Computed values

HSE06 gives Si on La's site next to interstitial H in hexagonal La2O3 [P-3m1] (charge +1, spin 1/2, about C1 symmetry, nucleus: La with 7 O at 2.40 to 2.85 Å, 3.84 Å from the atom with the most spin) (remark: hardly checked against measurements for such a metal; this charge is never the stable one; probably depends on the cell's size; the orbital term is left out, and may be large; the isotropic part lacks core polarization) a smallest-magnitude principal value of the HFC tensor A(¹³⁹La) of 26.6 MHz, an intermediate-magnitude principal value of the HFC tensor A(¹³⁹La) of 28.3 MHz and a largest-magnitude principal value of the ¹³⁹La hyperfine tensor of 60.3 MHz.